Computed values

SnTiSrBaO<sub>6</sub> (100) [I-4, tetragonal] (11.3 Å thick) was studied in PBEsol+U (remark: doubtful: it includes the strain energy of another functional's geometry), where its surface energy equals 1.27 J m⁻².
InSb (110) (6.9 Å thick) was studied in DFT-PBEsol, where its surface energy equals 0.47 J m⁻².
The (10-10) surface of Sn3SeTe2 [P-3m1] (15.1 Å film) was studied in DFT-PBE (remark: doubtful: it includes the strain energy of another functional's geometry), where its surface energy equals 0.25 J m⁻².
The (100) surface of Ca4AsSbO [I4mm] (4.6 Å film) was studied in DFT-PBE (remark: doubtful: it includes the strain energy of another functional's geometry), where its surface energy equals 0.68 J m⁻².
Within DFT-PBEsol, AgCuBr<sub>2</sub> (11-20) [R3m, rhombohedral] (8.1 Å thick) is found to have a surface energy of 0.06 J m⁻².
Within WC, AlLiO<sub>2</sub> (001) [P4<sub>1</sub>2<sub>1</sub>2, tetragonal] (4.7 Å thick) (remark: doubtful: it includes the strain energy of another functional's geometry) is found to have a surface energy of 1.63 J m⁻².
Ti<sub>2</sub>CN (100) [Pmmn, orthorhombic] (9.0 Å thick) was studied in PET-MAD-S 1.6 (machine-learned potential), where its surface energy equals 3.53 J m⁻².
Ta<sub>2</sub>BP (11-20) [R-3m, rhombohedral] (10.0 Å thick) was studied in r²SCAN+rVV10, where its surface energy equals 2.84 J m⁻².
The (010) surface of CaTi2O5 [Pmmn] (11.8 Å film) was studied in MACE-MPA-0 (machine-learned potential), where its surface energy equals 0.63 J m⁻².
4H-Ag (0001) [P6<sub>3</sub>/mmc, hexagonal] (7.3 Å thick) was studied in DFT-PBEsol, where its surface energy equals 0.97 J m⁻². When Ag (Fm-3m) is measured, the mean surface energy is 1.14 J/m².
FeSi-type RhSi (001) (7.1 Å thick) was studied in DFT-r2SCAN (remark: doubtful: it includes the strain energy of another functional's geometry), where its surface energy equals 1.50 J m⁻².
Within DFT-PBE, AlTlPAs (010) [Pm, monoclinic] (10.4 Å thick) is found to have a surface energy of 0.42 J m⁻².